Simulation summary

Within r2SCAN+rVV10, RhOSe [Iba2] is found to have an atomic volume of 14.4 Å³/atom.
VTcO3 (vanadium technetium oxide) [R3c] was studied in r2SCAN, where its theoretical band-gap energy equals 0.00 eV.
FeSc2GaO6 (iron scandium gallium oxide) [Pna21] was studied in r2SCAN+U, where its atomic volume equals 11.4 Å³/atom.
Within r2SCAN, BaGa4O7 [Pm] is found to have a total magnetic moment per atom of 0.00 μB per atom.
Within r2SCAN, TiV2Ge (titanium vanadium germanide) [P42/mmc] is found to have a K0 of 128 GPa.
Co2Pd6B (cobalt palladium boride) [P-3m1] was studied in r2SCAN (remark: the magnetic order is undecided), where its total magnetic moment per atom equals 0.00 μB per atom.
intermetallic CuAl [P213] was studied in r2SCAN, where its ΔHf equals -0.17 eV atom⁻¹. Experiment gives CuAl (C2/m) a formation enthalpy of -9.8 kcal/mol (298 K).
ScMg2Si2 [P-3m1] was studied in r2SCAN, where its density equals 2.40 g/cm^3, its energy above the lowest-energy combination of other phases equals 198 meV atom⁻¹, its cohesive energy (E_coh) equals 3.63 eV atom⁻¹ and its density of states at the Fermi level equals 0.38 per eV per atom.